| formula | space group | system | functional | remark | result | experiment |
|---|---|---|---|---|---|---|
| Rb3KIn4As4H4 | No. 160 | - | PET-OMAD-S (machine-learned potential) | - | mean atomic volume 25.5 Å³/atom | - |
| PuSi3 | No. 123 | - | PBEsol | - | average DOS within approximately ±0.4 eV of the Fermi level 0.926 states/eV per atom; G_Hill 94.33 GPa; polycrystalline Young's modulus (Hill) 222.6 GPa; elastic stiffness c11 231.6 GPa; elastic stiffness c12 58.39 GPa; elastic stiffness c13 61.99 GPa | - |
| MnN2Se2 | No. 164 | - | HSE06 | - | average DOS within approximately ±0.2 eV of the Fermi level 0.103 states/eV per atom; degree of spin polarisation around EF 99.97 %; maximum site-projected spin moment 3.679 μ_B | - |
| VIrCoGe | No. 99 | - | WC | - | computed band-gap energy 0.00 eV | - |
| Cu2MnAlO4 | No. 164 | - | r2SCAN | - | mean atomic volume 10.6 Å³/atom | - |
| calcium metagermanate wollastonite | - | biaxial ε∥ = +2.4%, (001) plane | PET-OMAD-S (machine-learned potential) | - | strain energy per atom 8.018 meV per atom; average in-plane normal stress (+ tensile, − compressive) 3.622 GPa | - |
| SrCu2O2 | No. 141 | - | GW (G₀W₀@r²SCAN) | - | computed band-gap energy 2.52 eV | band gap 3.3 eV (298 K) |
| IrRe3 | No. 221 | - | r2SCAN | - | B0 400 GPa | - |
| Zr5In2Sn | I4/mmm | - | r2SCAN | - | enthalpy of formation -0.43 eV per atom | - |
| ScInS2 | No. 160 | - | HSE06 | - | computed band-gap energy 0.87 eV | - |
| BaPrAlO4 | No. 107 | - | SCAN+rVV10 | - | computed band-gap energy 0.52 eV | - |
| CaYAu2Ga4 | No. 38 | - | r2SCAN | - | enthalpy of formation -0.69 eV per atom | - |
| MgCdRh8Zn4Ge2 | No. 139 | - | PBEsol | - | average DOS within approximately ±0.4 eV of the Fermi level 0.350 states/eV per atom; G_Hill 85.37 GPa; polycrystalline Young's modulus (Hill) 222.8 GPa; elastic stiffness c11 284.8 GPa; elastic stiffness c12 151.1 GPa; elastic stiffness c13 146.0 GPa | - |
| A15 Nb3Pt | Pm-3n | - | r2SCAN | - | enthalpy of formation -0.46 eV per atom | - |
| Na2BrI | Imma | - | evGW0@r²SCAN | - | computed Eg^dir 6.300 eV | - |
| MgMo5S8 | No. 216 | - | r2SCAN | - | G_Hill 41.50 GPa; polycrystalline Young's modulus (Hill) 112.6 GPa; elastic stiffness c11 183.3 GPa; elastic stiffness c12 104.8 GPa; elastic stiffness c44 43.03 GPa | - |
| Ba3CaSn2O9 | No. 164 | biaxial ε∥ = -2%, (10-10) plane | MACE-MPA-0 (machine-learned potential) | - | strain energy per atom 6.726 meV per atom; average in-plane normal stress (+ tensile, − compressive) -3.457 GPa | - |
| C2N2Te3 | No. 62 | - | rVV10 | - | B0 14 GPa | - |
| Pb4SiC5 | No. 160 | - | MN15-L | - | average DOS within approximately ±0.2 eV of the Fermi level 0.358 states/eV per atom | - |
| PtCuSn6 | No. 148 | - | HSE06 | - | computed band-gap energy 0.00 eV | - |
| Rb3NbSeTe3 | No. 160 | - | PET-OMat-S (machine-learned potential) | without LO-TO splitting | highest optical phonon frequency at Γ 306 cm-1 | - |
| diyttrium carbide (Y2C) | No. 166 | - | PBEsol | - | computed band-gap energy 0.00 eV | band gap 0 eV (metallic, no gap) |
| MnNi5Ga4 | No. 123 | at a pressure of 5 GPa | SOGGA | - | net magnetic moment μ 0.41 μB/atom | - |
| MoSn2S2Se4 | No. 156 | at a pressure of 3 GPa | r²SCAN+rVV10 | - | a-axis length 3.600 angstrom; cell length c 17.39 angstrom; density 6.069 g/cm³; mean nearest-neighbor separation 2.582 angstrom; shortest Sn nearest-neighbour distance 2.554 angstrom; longest Sn bond length in the first coordination shell 2.645 angstrom | - |